Simulation summary

Formula & Space group & System & Method & Remark & Result \\
\hline
fluorite-type PtIn$_2$ & - & (311) slab, 5.8 Å slab & GGA-PBEsol & - & surface energy 1.21 J/m2 \\
intermetallic Ti$_4$MnCo$_3$ & P4/mmm & - & GGA-PBEsol & - & volume 12.6 Å³/atom \\
intermetallic Mg$_{14}$YSn & P$\bar{6}$m2 & neutral Mg monovacancy (next to 12 Mg), supercell size: 32 atoms & r²SCAN & - & density of states within about 0.4 eV of the Fermi level 0.506 states/eV per atom \\
intermetallic RuCo$_3$Cu$_4$Au & Imm2 & - & r²SCAN & - & mean distance from Co to its 12 nearest neighbours 2.584 Å \\
intermetallic HfPdZn$_2$ & F$\bar{4}$3m & neutral Zn monovacancy (next to 4 Pd and 4 Zn), supercell size: 32 atoms & AM05 & - & density of states within about 0.4 eV of the Fermi level 0.440 states/eV per atom \\
intermetallic TaCo$_4$Al$_3$ & I4/mmm & - & EAM (force field) & without LO-TO splitting & highest zone-center phonon frequency 296 cm-1 \\
sodium calcium thallium iodide NaCa$_2$TlI$_6$ & Amm2 & substitutional Te impurity at the I site (site 1 of 4), on 1 of 18 sublattice sites & GGA-PBEsol & - & net spin moment of the cell 1.001 μB; largest spin moment on one atom 0.365 μB \\
hexagonal CsAlF$_4$ & - & substitutional Sn impurity at the Al site, on 1 of 6 sublattice sites & r²SCAN & - & net spin moment of the cell 1 μB; largest spin moment on one atom 0.243 μB \\
lithium molybdenum sulfide LiMoS$_2$ & P$\bar{1}$ & neutral S monovacancy (site 2 of 4), 32-atom supercell, elemental reference states & HSE06 & doubtful: it includes the strain energy of another functional's geometry & formation energy 4.18 eV \\
Ba3CaMg2 & P4/mmm & (110) surface, 9.0 Å film & HSE06 & - & calculated band gap 0.00 eV \\
VSn2TaSe8 & P2/m & - & v2-sregTM & - & density of states within about 0.4 eV of the Fermi level 0.432 states/eV per atom; spin polarisation near the Fermi level 37.64 %; largest spin moment on one atom 1.302 μB \\
triclinic Sb₂SSeTe & P1 & neutral tellurium monovacancy (V(Te)) (site 1 of 3), simulation box of 30 atoms & HSE06+D3(BJ) & - & calculated widest gap near the Fermi level 0.643 eV; calculated gap between filled and empty levels 0.643 eV \\
Cu$_2$GeSe$_3$ & Cmc2$_1$ & (110) slab, 11.7 Å slab & r²SCAN & - & ionization energy 5.02 eV \\
intermetallic Ta$_2$MoCo$_9$ & P4/mmm & substitutional Cu impurity at the Co site (site 3 of 4), on 1 of 36 sublattice sites & GGA-PBEsol & - & density of states within about 0.4 eV of the Fermi level 0.934 states/eV per atom \\
Pd6Al5 & Immm & (001) surface, 6.4 Å film & HSE06 & doubtful: it includes the strain energy of another functional's geometry & surface energy 1.33 J/m2 \\
intermetallic ZrRh$_2$Cu & Fm$\bar{3}$m & - & r²SCAN & - & density of states within about 0.4 eV of the Fermi level 0.691 states/eV per atom \\
half-Heusler TiPtGe & F-43m & Ru substituting for Ti, 1 in 8 & vdW-DF2 & - & net spin moment of the cell 0.000 μB; largest spin moment on one atom 0.000 μB \\
BaCa$_3$Co$_2$Na$_2$N$_2$ & Fmmm & - & SevenNet-0 (machine-learned potential) & - & formation energy -0.16 eV/atom \\
GeSe$_2$ & Fdd2 & substitutional W impurity at the Ge site (site 1 of 2), on 1 of 12 sublattice sites & GGA-PBEsol & - & substitution energy 1.25 eV \\
NiAs-type MgTe & P63/mmc & Sn substituting for Mg, 1 in 24 & GGA-PBEsol & - & lattice constant a 4.189 Å; lattice constant c 6.857 Å; mean distance from the doped site to its 6 nearest neighbours 3.067 Å; change in volume per atom 1.152 % \\
In$_2$Ga$_2$STe$_3$ & R3m & (11$\bar{2}$0) slab, 4.1 Å slab & HSE06 & - & electron affinity 4.38 eV \\
ordered Zn$_{0.5}$Cd$_{0.5}$S$_{0.25}$Se$_{0.25}$Te$_{0.5}$ & Amm2, no. 38 & - & SevenNet-l3i5 (machine-learned potential) & - & bulk modulus 46 GPa \\
nickel tin arsenide Ni$_8$SnAs$_2$ & P$\bar{1}$ & (100) slab, 4.1 Å slab & HSE06 & - & calculated band gap 0.00 eV \\
yttrium palladium boride Y$_2$Pd$_6$B & R$\bar{3}$m & - & GGA-PBEsol & - & volume 15.8 Å³/atom \\
potassium copper iridium hydride K$_2$CuIrH$_6$ & P$\bar{3}$m1 & - & GGA-PBEsol & - & shear modulus (Hill average) 12.90 GPa; Young's modulus (Hill average) 33.44 GPa; elastic constant C11 41.82 GPa; elastic constant C12 13.10 GPa; elastic constant C13 0.30 GPa \\
intermetallic InBi & P4/nmm & (101) slab, 13.8 Å slab & SevenNet-l3i5 (machine-learned potential) & - & surface energy 0.24 J/m2 \\
triclinic BiNbO$_4$ & - & - & LDA & doubtful: it includes the strain energy of another functional's geometry & formation energy -2.47 eV/atom \\
intermetallic Ru$_4$Pt & P6$_3$/mmc & - & r²SCAN & - & density of states within about 0.2 eV of the Fermi level 0.929 states/eV per atom \\
palladium telluride PdTe$_5$ & P2/m & substitutional Mn impurity at the Pd site, on 1 of 4 sublattice sites & GGA-PBEsol & - & density of states within about 0.4 eV of the Fermi level 0.507 states/eV per atom; spin polarisation near the Fermi level -12.80 %; net spin moment of the cell 2.416 μB; largest spin moment on one atom 2.539 μB \\
SrZnSb2 & I4/mmm & neutral Sr vacancy, 40-atom cell & HSE06 & - & calculated gap between filled and empty levels 0.000 eV \\
hafnium titanium tantalum selenide HfTiTa$_2$Se$_8$ & P$\bar{1}$ & - & MACE-MPA-0 (machine-learned potential) & doubtful: it includes the strain energy of another functional's geometry & formation energy -1.01 eV/atom \\
intermetallic Mg$_2$Cu$_3$Zn & P6$_3$/mmc & neutral Zn-on-Cu antisite, 36-atom supercell, elemental reference states & SG4 & doubtful: it includes the strain energy of another functional's geometry & formation energy -0.18 eV \\